Calculated properties

r2SCAN+rVV10 gives the reaction ethanedithiol → C2H5S2* + H* (by S-H scission, opening one of the surface's Si-O bonds; ethanedithiol = 1,2-ethanedithiol) on amorphous SiO$_{2}$ surface with an OH density of 4.1 nm⁻² (1.45 nm² supercell) (remark: one patch of a glass that a learned potential made; the slab has a lower form) a Bader partial charge on the reacting Si atom in the transition-state structure of 3.25 e, a Bader partial charge on the reacting O atom in the transition-state structure of -1.56 e, a Bader partial charge on the reacting S atom in the transition-state structure of -0.51 e and a Bader partial charge on the reacting H atom in the transition-state structure of 0.45 e.